Calculated properties

atomic H adsorbed on Ru(10-15) precovered with 1.2 cymene per nm², 1.69 nm² cell, cymene: p-cymene
functional: rev-vdW-DF2
remark: this method missed its lab check on clean surfaces; the clean surface's cell may differ in width
change in adsorbate binding energy from the clean surface (positive = weakened, negative = strengthened): -0.29 eV

SiHI2 adsorbed on Si-terminated CoSi2(111) precovered with 1.8 PF3 per nm², 1.12 nm² cell
functional: r2SCAN+rVV10//rev-vdW-DF2
remark: the same calculation in rev-vdW-DF2 missed its lab check on clean surfaces; an adsorbed state may be short-lived
change in adsorbate binding energy from the clean surface (positive = weakened, negative = strengthened): -0.06 eV

HI on acac-precovered Mo(110) (2.3 acac/nm²), 1.75 nm² cell, acac: acetylacetonate
functional: r2SCAN+rVV10//rev-vdW-DF2
remark: the same calculation in rev-vdW-DF2 missed its lab check on clean surfaces; an adsorbed state may be short-lived; the layer has a lower arrangement that the search missed; the clean surface's cell may differ in width
change in adsorbate binding energy from the clean surface (positive = weakened, negative = strengthened): 0.49 eV

SiHCl3 adsorbed on Si-terminated tetragonal MoSi2(112) precovered with 3.6 (Cp) per nm², periodic surface cell of 1.65 square nanometres
functional: optB88-vdW//rev-vdW-DF2
remark: the same calculation in rev-vdW-DF2 missed its lab check on clean surfaces; the search may have missed a lower arrangement of the layer; the clean surface's cell may differ in width
change in adsorbate binding energy from the clean surface (positive = weakened, negative = strengthened): 0.01 eV

Rh(C2H4)2(2,4-pentanedionate) adsorbed on Rh(111) with a precoverage of 6.4 CH3 per nm², 1.57 nm² cell, acac: acetylacetonate
functional: rev-vdW-DF2
remark: this method missed its lab check on clean surfaces; it may split as it lands; it binds differently on the clean surface
change in adsorbate binding energy from the clean surface (positive = weakened, negative = strengthened): 1.56 eV

SiH3SiHSiH3 adsorbed on Si-terminated C54-TiSi2(111) precovered with 3.9 (Cp) per nm², periodic surface cell of 1.82 square nanometres
functional: RPBE//rev-vdW-DF2
remark: the same calculation in rev-vdW-DF2 missed its lab check on clean surfaces; the layer rearranges into a higher form than its reference, and a lower one may exist; the layer has a lower arrangement that the search missed; the clean surface's cell may differ in width
change in adsorbate binding energy from the clean surface (positive = weakened, negative = strengthened): 2.13 eV

SiH3CH3 on Co/Si-terminated CoSi(100) in the presence of preadsorbed PF3 (4.3 × 10¹⁴ cm⁻²), periodic surface cell of 1.17 square nanometres
functional: RPBE//rev-vdW-DF2
remark: the same calculation in rev-vdW-DF2 missed its lab check on clean surfaces; it may split as it lands
change in adsorbate binding energy from the clean surface (positive = weakened, negative = strengthened): 0.49 eV

CH2OH* on hfac-precovered Ir(111) (1.9 hfac/nm²), 1.61 nm² cell, hfac: hexafluoroacetylacetonate
functional: RPBE//rev-vdW-DF2
remark: the same calculation in rev-vdW-DF2 missed its lab check on clean surfaces; the clean surface's cell may differ in width
change in adsorbate binding energy from the clean surface (positive = weakened, negative = strengthened): 0.38 eV

SiH3SiHSiH3 on the Si-terminated (110) surface of Mo3Si precovered with 14.8 F/nm², periodic surface cell of 1.35 square nanometres
functional: rev-vdW-DF2
remark: this method missed its lab check on clean surfaces; the surface itself rearranges; the layer rearranges into a lower form than its reference; an adsorbate has partly split; may include a further rebuilding of the surface
change in adsorbate binding energy from the clean surface (positive = weakened, negative = strengthened): 2.21 eV

Al(CH3)3 on Al-terminated Al3Ti(110) with 3.6 preadsorbed CH3CH(CH3)O per nm², periodic surface cell of 1.4 square nanometres
functional: optB88-vdW//rev-vdW-DF2
remark: the same calculation in rev-vdW-DF2 missed its lab check on clean surfaces; an adsorbed state may be short-lived; it binds differently on the clean surface
change in adsorbate binding energy from the clean surface (positive = weakened, negative = strengthened): 0.33 eV

SiH2I2 on the Si-terminated (10-12) surface of NbSi2 precovered with 16.3 F/nm², periodic surface cell of 1.53 square nanometres
functional: rev-vdW-DF2
remark: this method missed its lab check on clean surfaces; the surface itself rearranges; it may split as it lands; an adsorbate has partly split; an adsorbed state may be short-lived; the layer has a lower arrangement that the search missed; may include a further rebuilding of the surface; it binds differently on the clean surface
change in adsorbate binding energy from the clean surface (positive = weakened, negative = strengthened): 1.17 eV

Ni(CH2CHCH2)2 adsorbed on Ni/Si-terminated NiSi(111) precovered with 5.2 Cl per nm², 1.16 nm² cell
functional: RPBE//rev-vdW-DF2
remark: the same calculation in rev-vdW-DF2 missed its lab check on clean surfaces; the layer rearranges into a higher form than its reference, and a lower one may exist; the search may have missed a lower arrangement of the layer; it binds differently on the clean surface
change in adsorbate binding energy from the clean surface (positive = weakened, negative = strengthened): 2.40 eV